{"formula": "Mn2SiO4", "sg": "Pnma", "expt.": "shear modulus = 54.5 GPa (300 K, isotropic average), Poisson's ratio = 0.315 (300 K, isotropic, derived from measured elastic moduli)", "xc": "DFT (r2SCAN)", "shear modulus of a randomly oriented polycrystal [GPa]": 50.7, "polycrystalline Young's modulus E [GPa]": 135, "ν (polycrystalline)": 0.328, "elastic modulus C11 [GPa]": 163, "elastic modulus C12 [GPa]": 94.3, "elastic modulus C13 [GPa]": 87.7}
{"formula": "orthorhombic Cl4 Cs2 Cu1", "sg": "Pnma, No. 62", "xc": "r2SCAN+rVV10", "shear modulus of a randomly oriented polycrystal [GPa]": 6.25, "polycrystalline Young's modulus E [GPa]": 16.7, "ν (polycrystalline)": 0.334, "elastic modulus C11 [GPa]": 30.3, "elastic modulus C12 [GPa]": 7.8, "elastic modulus C13 [GPa]": 12.7}